DFT results

formula	symmetry	case	experiment	functional	remark	result
rokühnite (H$_4$FeO$_2$Cl$_2$)	-	+3% uniaxial strain along [001], other dimensions held	-	DFT (r2SCAN)	-	highest spin moment of any atom 3.647 Bohr magnetons
Si6CSn4Ge	P1	at 6 GPa	-	hybrid DFT (HSE06)	-	calculated energy gap 0.37 eV
wurtz-kesterite ZnAg$_2$SiS$_4$	-	-1.5% uniaxial strain along [010]	-	DFT (r2SCAN)	-	effective mass of electrons 0.22 m_0
GaS (gallium monosulfide)	Cmcm, #63	-	GaS (P63/mmc): smallest direct gap = 2.8 eV (298 K, approximate one-photon absorption edge)	DSH	-	calculated min. direct gap 3.081 eV
GaIr$_3$La$_2$Si$_4$	P$\bar{4}$m2, #115	at 1.5 GPa	-	DFT (r2SCAN)	-	DOS near E$_F$ (about ±0.2 eV) 0.583 states/eV per atom
Ga$_6$Ni$_2$Co$_3$Rh	I4/mmm, #139	+1.5% biaxial strain in the (110) plane	-	PBEsol+DMFT	-	calculated energy gap 0.00 eV
In$_3$Ru	P4$_2$/mnm, #136	+0.5% uniaxial strain along [100]	-	DFT (r2SCAN)	-	average volume per atom 22.6 Å^3/atom
GaYF$_6$	Fm$\bar{3}$m, #225	-	-	AM05	-	ν (Hill average) 0.323; isotropic aggregate V$_P$ 6.396 km/s; transverse acoustic velocity v$_T$ in polycrystalline form 3.272 km/s; θ$_D$^el 424.7 K
C$_{10}$H$_{10}$F$_6$BrN$_2$P	C2/m, #12	-	-	PET-MAD-S 1.6+D3(BJ) (machine-learned potential)	-	formation enthalpy -0.72 eV per atom
AlSiSb	P3m1, #156	+1.5% biaxial strain in the (11-20) plane	-	hybrid DFT (HSE06)	-	calculated min. direct gap 0.467 eV
HgNi$_2$Sc$_3$	P4/mmm, #123	-	-	hybrid DFT (HSE06)	-	average volume per atom 17.6 Å^3/atom
IrO$_3$ (iridium(VI) oxide)	R$\bar{3}$c, #167	+2% biaxial strain in the (11-20) plane	-	DFT (r2SCAN)	doubtful	strain energy per atom 7.696 meV per atom
PtSbSe	Pmn21	-	-	DFT (LDA)	-	formation enthalpy -0.35 eV per atom
Ti3Ru	P4/mmm	-	-	TPSS	-	DOS near E$_F$ (about ±0.2 eV) 1.244 states/eV per atom; average band velocity magnitude at E$_F$ 2.733 10⁵ m/s
Mn$_2$CeBaO$_6$	P4/mmm, #123	-	-	MACE-MPA-0 (machine-learned potential)	-	average volume per atom 12.5 Å^3/atom
PPbF$_7$	P$\bar{1}$, #2	-	-	rVV10	-	average volume per atom 12.7 Å^3/atom